Computed values

When an O atom (bonded to 2 In and 2 Zn at 1.97 to 2.25 Å) in amorphous In-Zn oxide (In:Zn = 1:1) (defect-free, quenched sample 1) is calculated with r²SCAN with semicore states (remark: such values missed their lab check; a learned potential made the glass), the ¹⁷O quadrupole coupling C_Q (eQV_zz/h) is 0.70 MHz.
When SO2 adsorbed on bare NiAl(110) (coverage 1.08 per nm², intact) is calculated with r²SCAN+rVV10, the shortest O_ads–Ni_surf bond distance is 2.21 Å, the shortest S_ads–Ni_surf bond distance is 2.15 Å, the shortest O_ads–Al_surf bond distance is 1.83 Å and the largest S-O bond length change upon adsorption is 0.218 Å.